triclinic Zn6S2Te3Se in P1, at 2 GPa by r²SCAN → directionally averaged hole effective mass (harmonic mean) 0.332 m₀
orthorhombic FrCsMnF5 in Pmmm by r2SCAN+rVV10 (remark: doubtful) → directionally averaged hole effective mass (harmonic mean) 2.677 m₀
orthorhombic Nb2MoO8 in Cmm2, +3% biaxial strain in the (001) plane by r²SCAN → directionally averaged hole effective mass (harmonic mean) 2.444 m₀, half-trace of the in-plane stress tensor (compression negative) 13.37 GPa
InBiS in C2/m by LDA → directionally averaged hole effective mass (harmonic mean) 0.161 m₀